DFT results

Task: estimate the DD-r2SCAN result for a V_S center in sphalerite (ZnS) (total spin moment of 1 μB in the -1 charge state and 0 μB in the -2 charge state) (remark: such values missed their lab check).
Answer: relaxation energy (charge -1, from the geometry of charge -2) 0.59 eV, Huang Rhys factor (charge -1, from the geometry of charge -2) 32, effective phonon energy (charge -1, along the -1/-2 configuration coordinate) 17 meV, relaxation energy (charge -2, from the geometry of charge -1) 0.63 eV, Huang Rhys factor (charge -2, from the geometry of charge -1) 29 and effective phonon energy (charge -2, along the -1/-2 configuration coordinate) 20 meV

Task: estimate the r2SCAN+rVV10 result for the CoSi₂(001)/Pca2_1-Hf₀.₅Zr₀.₅O₂(001)/CoSi₂(001) junction in short circuit with Si termination of both electrodes (8 cation planes thick, ordered alloy, fluorite-type CoSi2 strained to fit the film, abrupt single-domain model, polarization counted from cubic fluorite, with 1 O added for each outermost cation at its top interface, polarized toward the top interface) (remark: not checked against measurements).
Answer: mean out-of-plane polar cation-anion offset in the bulk 0.29 Å

Q: What does r2SCAN with HSE06 band edges give for Mn on In's site in InAlP2 in P-4m2 (remark: this method missed its lab check)?
A: The highest stable charge is 1 e and the lowest stable charge is -1 e.

Q: What does HSE give for Sr/Ta co-doped tetragonal HfO₂ (P42/nmc) with 3.12% Sr and 6.25% Ta on the cation sites (no applied stress, one SQS realization with cell contents Hf₂₉Ta₂SrO₆₄) (remark: the same calculation in r2SCAN+rVV10 missed its lab check; the tetragonal cell is distorted, and is tetragonal only on average)?
A: The mean static permittivity (at fixed strain) is 28.4, the lowest principal static permittivity (at fixed strain) is 22.8, the middle principal static permittivity (at fixed strain) is 29.8 and the highest principal static permittivity (at fixed strain) is 32.6.

Q: What does optB86b-vdW on r2SCAN geometries give for Os migration by the vacancy mechanism in VN in P-6m2 (on V's site, paired with a vacancy of V) (remark: not checked against measurements; activation energies built on it missed their lab check)?
A: The migration barrier (along [001]) is 3.00 eV, the upper bound on the migration barrier (in all three dimensions) is 3.96 eV and the top of the highest hop in which the guest moves (above the lowest guest-vacancy pair) is 2.05 eV.

Task: estimate the PBEsol on HSE06 geometries result for As on Si's site next to Mg on Si's site in 4H-SiC in P63mc (4H polytype, charge 0, spin 1/2, on the quasi-cubic site of Si and the quasi-cubic site of Si, about C1 symmetry, nucleus: Mg with 4 C at 2.06 to 2.17 Å, part of the defect, 2.17 Å from the atom with the most spin).
Answer: quadrupole coupling eQVzz/h of ²⁵Mg 11.9 MHz and net spin on the atom (in its Voronoi cell) 0.045 electrons

Q: What does rev-vdW-DF2 give for the reaction Mo(CH2CHCH2)Cp(CO)2* + O* → Mo(CH2CHCH2)Cp(CO)* + CO2* on Mo(321) (remark: the barrier may be too low, as DFT didn't follow the whole path)?
A: The Mo-C distance in the transition state (breaking bond) is 3.62 Å, the C-O distance in the transition state (forming bond) is 1.58 Å, the magnitude of the transition state's imaginary frequency (rigid slab) is 324 cm-1, the net Bader charge on the adsorbate in the transition state is -3.64 e and the zero-point correction to the forward barrier is 0.00 eV.

Q: What does DD-r2SCAN give for Ge on Zr's site next to Ti on Zr's site in monoclinic ZrO2 in P21/c (in its lowest form at each charge) (remark: the pair may not be bound; its two charges lie on unlike sites or axes; not checked against measurements)?
A: The transition level above valence band (-2/-3) is 4.43 eV, the pressure coefficient of the transition level's height above the valence band (-2/-3) is 35 meV/GPa and the pressure coefficient of the transition level's depth below the conduction band (-2/-3) is -33 meV/GPa.

Q: What does PBEsol ΔSCF on r2SCAN+rVV10 geometries give for a surface Si atom (bonded to 3 Si, and to C of the adsorbate; 1.1 Å below the adsorbate-free surface's top heavy atom) beside reacted AlMe3 (split into C2H6Al (on Si) and CH3 (on Si)) on bare Si(111), with adatoms and rest atoms (2×2) (surface concentration Γ = 0.65 nm⁻²) (remark: its lab check passed, but had no case like this; the real surface's full reconstruction is left out; other products may be lower)?
A: The core-level Si 2p3/2 binding energy (from the vacuum level of the adsorbate-free surface, calibrated to one measured line) is 104.27 eV and the core-level Si 2p3/2 binding-energy shift (relative to the substrate's own line) is 0.05 eV.

Q: What does r²SCAN give for an O atom (bonded to 3 Ga; 3.34 Å from the defect) at interstitial H (charge -1; as H on metal; nearest metals Ga at 1.7 Å, Zn at 1.9 Å, Ga at 2.5 Å, Ga at 2.6 Å and Ga at 3.2 Å) in a-InGaZnO (In:Ga:Zn = 1:4:1) (remark: not checked against measurements; a learned potential made the glass; usually not the lowest form at this charge; without the cell's charged background, about 0.2 eV higher per unit of positive charge; with the core hole its sign may differ)?
A: The initial-state O 1s binding-energy shift (relative to its element's mean in the defect-free film) is 0.59 eV and the initial-state O 1s binding-energy shift (relative to the same atom without the defect) is -0.10 eV.

Task: estimate the r²SCAN result for CdSe in P63mc (wurtzite structure, in tension along [2-1-10], other stresses relaxed).
Answer: strain energy (at 1% tensile strain) 0.4 meV/atom, strain energy (at 2.5% tensile strain) 2.3 meV/atom, strain energy (at 5% tensile strain) 8.8 meV/atom, strain energy (at 7.5% tensile strain) 18.9 meV/atom, strain energy (at 10% tensile strain) 32.0 meV/atom and strain energy (at 12.5% tensile strain) 47.3 meV/atom

Task: estimate the r²SCAN result for a Zn atom (bonded to 4 O; 3.73 Å from the defect) at an O vacancy (charge +2; the missing O was bonded to 2 Ga and 2 Zn; nearest metals Ga at 2.1 Å, Zn at 2.2 Å, Zn at 2.5 Å, Ga at 2.6 Å and Ga at 3.4 Å) in a-InGaZnO (In:Ga:Zn = 1:2:1) (remark: such values missed their lab check; a learned potential made the glass).
Answer: quadrupole coupling C_Q of ⁶⁷Zn -16.4 MHz and field-gradient asymmetry η 0.83

Task: estimate the r²SCAN result for a Ga atom (with a share of the trapped electrons; neighbours O at 1.87, 1.89 and 1.91 Å; nearest metal In at 2.67 Å; 1.78 Å from the defect) at an O vacancy (charge 0; the missing O was bonded to 1 In and 2 Ga; nearest metals In at 1.7 Å, Ga at 1.8 Å, Ga at 2.8 Å, Ga at 3.1 Å and In at 3.3 Å) in In-Ga-O in the amorphous phase (In:Ga at. ratio 1:2) (remark: a learned potential made the glass; includes a lasting rearrangement of the glass).
Answer: gain of s electrons in the atom's sphere (relative to the same atom without the defect) 0.08

Task: estimate the GGA-PBEsol result for the band of the Ir-O stretch of O bonded to Ir and Mo (one mode per cell) at the reacting site after the step MoOCl4 → MoOCl3* + Cl* on bare Ir(111) (1.0 nm² cell) (remark: the product may have lower forms).
Answer: mean length of the stretching bonds 2.048 Å

Q: What does r²SCAN give for interstitial H near the interface of HfO2 on Ge(001) (0.2 Å into the Ge from interface 1, the upper (001) face of Ge against HfO2, bonded to 1 O at charge +1, bonded to 1 O at charge -1) (remark: one site in one model; shallow levels aren't counted; includes a wider rearrangement of the stack)?
A: The stable charge across the gap of Ge is 1 e.

Q: What does DD-r2SCAN give for a Re_Ti center in tetragonal SrTiO₃ (total spin moment of 1 μB in the +2 charge state and 2 μB in the +1 charge state) (remark: depends on the cell's size; may include a distortion of the host itself)?
A: The mass-weighted displacement ΔQ between the charge states (+2/+1) is 2.34 amu^½ Å and the largest displacement of an atom between the charge states (+2/+1) is 0.11 Å.